Calculations on an Os-for-Ti substitution (Os_Ti) in rutile titanium dioxide (space group P4₂/mnm) (charge +1, spin 3/2, about D2h symmetry, nucleus: O with 1 Os at 1.94 Å and 2 Ti at 2.00 to 2.01 Å, 1.94 Å from the atom with the most spin, mean of 4 alike) with r²SCAN on HSE06 geometries yield a quadrupole coupling eQVzz/h of ¹⁷O of -3.28 MHz and a net spin on the atom (in its Voronoi cell) of 0.154 electrons.

With r²SCAN+rVV10, we obtain for polar orthorhombic (Pca21) ZrO2 with V on 6.25% of the cation sites and N on 3.12% of the anion sites (stress-free, one quasi-random Zr30V2O62N2 cell, single domain, axis 1 the long one and 3 along the polarization as counted from fluorite) (remark: not checked against measurements; functionals disagree widely) a piezoelectric constant e33 of -1.77 C/m².

Calculations on Si–O bond cleavage in Si(OH)₂F-OSiH₃ (a cluster model of SiO₂) by H₃PO₄ in aqueous solution (without additional explicit water molecules, etchant 1 mol L⁻¹, associative route) with ωB97M-V/SMD//B3LYP-D4 (remark: this method missed its lab check; the change with temperature is unreliable) yield a Gibbs energy barrier at 80 °C (largest rise from the reactants or any minimum reached first) of 70.1 kJ/mol, a log10 of the Eyring rate per bond in s⁻¹ (80 °C, 1 mol/L of etchant) of 2.5, a Gibbs energy barrier at 160 °C (largest rise from the reactants or any minimum reached first) of 85.0 kJ/mol and a log10 of the Eyring rate per bond in s⁻¹ (160 °C, 1 mol/L of etchant) of 2.7.

Calculations on Fe replacing Re at the I_2 fault, (0001) plane, in rhenium (space group P6₃/mmc) with RPBE on r²SCAN geometries (remark: not checked against measurements; this method finds another magnetic state) yield a segregation energy (on the site nearest the fault plane, negative if bound) of -0.014 eV.

Calculations on a Zn atom (bonded to 3 O; to 4 O without the defect; 1.91 Å from the defect) at an O vacancy (charge 0; the missing O was bonded to 1 In, 1 Ga and 1 Zn; nearest metals Ga at 1.7 Å, In at 1.8 Å, Zn at 1.9 Å, Ga at 3.7 Å and In at 4.0 Å) in amorphous phase of In-Ga-Zn-O with 1:2:1 cation stoichiometry with LAK on r²SCAN geometries (remark: such values missed their lab check; a learned potential made the glass) yield a quadrupole coupling C_Q of ⁶⁷Zn of -36.6 MHz.

Calculations on an Al–N defect pair (Al_La–N_O) in A-type lanthanum oxide (charge +4, at a 4-fold site of O, C1 symmetry, local vibrational mode: the 6th highest of 6) with DFT-r2SCAN (remark: its lab check passed, but had no case like this) yield a harmonic wavenumber of 655 cm-1 and a harmonic wavenumber (¹⁵N in place of ¹⁴N at the defect's N) of 652 cm-1.

With DFT-HSE06, we obtain for V_O near the HfSiO₄/Si(001) interface (at 7.4 Å from interface 2 into a-HfSiO₄ (bottom Si(001) face / a-HfSiO₄), site bonded to 1 Hf plus 1 Si) (remark: one site in one model; a metastable level; not converged with the cell's size; a lower structure may be missing; this method missed its lab check; includes rebonding) a mass-weighted displacement ΔQ between the charge states (+2/+1) of 10.0 amu^½ Å.

With G0W0@ωB97X-D3(BJ)//ωB97X-D3(BJ), we obtain for gaseous Co(EtCp)F (name: (ethylcyclopentadienyl)fluorocobalt) (remark: not checked against measurements) a binding energy of occupied level 7 (counted from the highest, with levels of like energy grouped) of 11.0 eV, a binding energy of occupied level 8 (counted from the highest, with levels of like energy grouped) of 12.0 eV, a binding energy of occupied level 9 (counted from the highest, with levels of like energy grouped) of 12.4 eV, a binding energy of occupied level 10 (counted from the highest, with levels of like energy grouped) of 12.4 eV, a binding energy of occupied level 11 (counted from the highest, with levels of like energy grouped) of 12.6 eV and a binding energy of occupied level 12 (counted from the highest, with levels of like energy grouped) of 12.6 eV.

With DFT-PBEsol, we obtain for baddeleyite-type (P21/c) Hf₀.₅Zr₀.₅O₂ with Mg substituting 3.12% of the cations, dopant-compensating vacancies on 1.56% of the O sites and additional uncompensated vacancies on 1.56% of the O sites (zero stress, one Zr₁₆Hf₁₅MgO₆₂ special quasirandom structure (SQS)) (remark: not checked against measurements) a shortest edge of the pseudocubic cell of 5.114 Å, a middle edge of the pseudocubic cell of 5.182 Å and a longest edge of the pseudocubic cell of 5.278 Å.

Calculations on the reaction Si₂H₆* → SiH₃SiH₂* + H* on Si-terminated NiSi₂(111) precovered with 7.8 CO per nm² (supercell area of 1.15 nm²) with rev-vdW-DF2 (remark: this method missed its lab check on clean surfaces' barriers; the layer has a lower arrangement that the search missed; the surface itself rearranges; counts from the reactant's rearranged layer; the top may be too high, as its layer is in a higher form than the reactant's; the layer is metastable; any barrier to entering the layer is left out; only an estimate, as no saddle converged) yield an energy of the transition state relative to the gas-phase reactant of 0.11 eV.

With DD-PBE0 on HSE06 geometries, we obtain for an Au-for-Al substitution (Au_Al) in w-aluminum nitride (charge -1, spin 1/2, about C3v symmetry, nucleus: Al with 4 N at 1.89 to 1.91 Å, 4.96 Å from the atom with the most spin) a quadrupole coupling eQVzz/h of ²⁷Al of 1.56 MHz and a net spin on the atom (in its Voronoi cell) of 0.006 electrons.

With r²SCAN+rVV10 on rev-vdW-DF2 geometries, we obtain for an ordered monolayer of the thiol C7H8S (R-SH → RS* + ½ H2, R = benzyl) on pristine RuAl(110) (3.19 × 10¹⁴ molecules/cm², 2 per cell) (remark: not checked against measurements; r2SCAN+rVV10's magnetism here may be an artefact) a work function of the uncoated surface of 4.82 eV.